Simulation summary

Formula, Theory, Remark, Result
V₃Be in contact with HfO₂, r²SCAN, a learned potential made the glass; this method failed a lab check: effective work function on HfO₂, effective work function 3.810 eV
PtAl₂/AlSb(001) Schottky junction, r²SCAN, -, interface energy 0.91 J/m²
Ba₃As₂O₈(011̄2)/LaScO₃(001) interface, r²SCAN+rVV10, -, work of separation 1.25 J/m²; shortest distance across 2.45 Å; interface dipole -0.82 eV
Rh₂P/ZnS(110) Schottky junction, r²SCAN, -, interface energy 1.28 J/m²
TiAl₃(001)/YGe(001) interface, r²SCAN+rVV10, -, work of separation 2.26 J/m²; shortest distance across 2.59 Å; contact potential 1.13 eV
SrTl(110)/Ag₃PS₄(100) interface, r²SCAN+rVV10, -, shortest distance across 2.76 Å; interface dipole -1.09 eV
Pmmn Cu3Sn(100) on P-3m1 HfS2(0001), r²SCAN+rVV10 with HSE06 band edges, this method failed a lab check: a barrier's change between two metals on one substrate, electron barrier 0.26 eV; hole barrier 1.58 eV
La₂O₂S(011̄1) covered by ZrS(001), r²SCAN+rVV10 with HSE06 band edges, this method failed a lab check: a barrier's change between two metals on one substrate, electron barrier 1.41 eV; hole barrier 2.68 eV
Co(0001)/monolayer ZrNCl, r²SCAN+rVV10 with HSE06 band edges, "this method failed a lab check: a barrier's change between two contacts, against spectra", electron barrier 0.279 eV; hole barrier 2.602 eV
B-terminated ScB₂(112̄1) covered by Cu₃Au(111), r²SCAN+rVV10, -, work of separation 3.35 J/m²; work of adhesion (at most twice the metal's surface energy) 3.26 J/m²; contact angle 0 degrees; spacing 1.35 Å
HfB₂/4H-SiC(0001) Schottky junction, r²SCAN with HSE06 band edges, this method failed its lab check, electron barrier 0.96 eV; hole barrier 2.17 eV
two-layer CoCl₂, r²SCAN+rVV10, -, work of separation 0.209 J/m²; shear stiffness 10.8 GPa/nm; gap between the layers' outermost nuclei 3.093 Å
"PbZrO₃/Ca₀.₅Sr₀.₅ZrO₃, pseudomorphic on PbZrO₃(001)", a dielectric-dependent hybrid + SOC, -, hole barrier from the first layer into the second 1.239 eV; theoretical first layer's gap 3.495 eV; theoretical second layer's gap 5.932 eV
Hf₃AlN(010)/tetragonal ZrO₂(100) interface, r²SCAN+rVV10, -, shortest distance across 2.05 Å; interface dipole 2.05 eV
Au3Pd on amorphous HfO2, r²SCAN with HSE06 band edges, a learned potential made the glass; doubtful, hole barrier 2.86 eV
"TiSi on Si(001), with segregated Ca", r²SCAN with HSE06 band edges, this method failed its lab check, electron barrier 0.32 eV; hole barrier 0.80 eV